Simulation summary

- Hf2CN (space group R-3m), Va_N^{0}, 28-site supercell: PBEsol near-Fermi-level density of states (DOS, window half-width ≈ 0.4 eV) 0.218 states/eV per atom
- merenskyite (palladium ditelluride), Pd_i^{0}, 27-site supercell: PBE near-Fermi-level density of states (DOS, window half-width ≈ 0.4 eV) 0.474 states/eV per atom